Simulation summary

crystal, system, functional, a-axis length [angstrom], average nearest-neighbor distance ⟨dNN⟩ [angstrom], vertical height h between the lowest and highest atoms [angstrom], interlayer separation d (center to center) [angstrom]
WSeTe, "two-dimensional structure, two layers, turned 180°, Se over a hollow", PBE+D3(BJ), 3.390, 2.603, 10.28, 6.766